When a Ti2PdSi2(100) slab in P4/mbm, tetragonal (t_film = 6.2 Å) is calculated with optB88-vdW, the density of states within about 0.2 eV of the Fermi energy is 0.810 states/eV per atom.

When an YRhGe(110) slab in Pnma, orthorhombic (t_film = 9.1 Å) is calculated with HSE06 (remark: doubtful: the cells may differ in a second way, such as a distortion that only some of them made, so their differences needn't come from the stated change), the density of states within about 0.2 eV of the Fermi energy is 0.474 states/eV per atom.

We ran PBEsol on the (111) surface of Ni3Sb in Pm-3m (4.2 Å film) (remark: doubtful: the average over energy may be far from the value at the Fermi level itself, and can even change the other way) and found that its density of states within about 0.2 eV of the Fermi energy is 1.180 states/eV per atom.

When Zr6PdIn in I4/mmm, tetragonal is calculated with r2SCAN, the density of states within about 0.2 eV of the Fermi energy is 0.793 states/eV per atom.